Calculated properties

compound; space group; case; theory; remark; result; measured
tetragonal Co2PtCu2Al5; No. 99; neutral vacant cobalt site (site 2 of 2), 40-atom supercell, elemental reference states; PET-OMat-S (machine-learned potential); -; defect formation energy 1.1 eV; -
Ga3AlIn2N6; P31m; (10-10) surface, 9.9 Å film; DFT (r2SCAN); -; CBM depth below vacuum 4.0 eV; -
ScZnInO4; R3m; (11-20) surface, 6.9 Å film; DFT (LDA); doubtful: it includes the strain energy of another functional's geometry; specific surface energy 1.3 J/m^2; -
trigonal TaWS2Se2; No. 156; neutral sulfur self-interstitial, 24-atom supercell, elemental reference states; rev-vdW-DF2; doubtful: it includes the strain energy of another functional's geometry; defect formation energy 1.6 eV; -
monoclinic WMoS2Te2; No. 6; nanosheet, 1 ML; PET-OMAD-S (machine-learned potential); doubtful: it includes the strain energy of another functional's geometry; formation energy -0.5 eV per atom; -
rhombohedral Sb2S3 (antimony(III) sulfide); No. 166; nanosheet, 2-layer-thick film; DFT (LDA); -; calculated bandgap 0.4 eV; bulk Sb2S3 (Pnma): band gap 1.78 eV (direct)
theta-aluminium oxide(110) surface; -; film 8.6 angstroms in thickness; CHGNet 0.3.0 (machine-learned potential); -; specific surface energy 1.5 J/m^2; Al2O3 (phase not stated): mean surface energy 0.905 J/m² (face)
orthorhombic Pb4HfZrTi2O12; No. 44; -; DFT-PBE; -; "mass per unit volume 8.154 g cm⁻³; ⟨d_NN⟩ 2.041 Å; a-axis length 8.038 Å; lattice parameter b 8.076 Å; c-axis lattice parameter 8.698 Å; average distance between Zr and its 5 nearest neighbours 2.065 Å"; -